| crystal | symmetry | method | net magnetization [Bohr magnetons per atom] |
|---|---|---|---|
| LiY₃Ga₂ | P-3m1 | r²SCAN | 0.00 |
| Ti5Se | C2/m | r²SCAN | 0.00 |
| Y₃In | P6₃/mmc | r²SCAN+rVV10 | 0.45 |
| Ti4TaN4 | I4/m | LDA | 0.00 |